CdCuH₂F₂ (space group Cmmm) by rev-vdW-DF2 → density 5.404 g/cm3, mean nearest-neighbour distance 1.910 Å, unit-cell edge length a 5.882 Å, b-axis lattice constant 7.546 Å, lattice constant c 2.990 Å, mean distance d_avg of the 2 nearest atoms from the Cu site 1.769 Å